First-principles data

crystal & space group & functional & frequency ω of the strongest infrared-active mode [cm-1] & integrated IR intensity (strongest peak) [km/mol] & infrared intensity sum [km/mol] & max. polar LO freq. [cm-1] \\
\hline
tetragonal Ag$_{2}$BaSiSe$_{4}$ & I$\bar{4}$2m & r2SCAN+rVV10 and r2SCAN & 413 & 697 & 1614 & 428 \\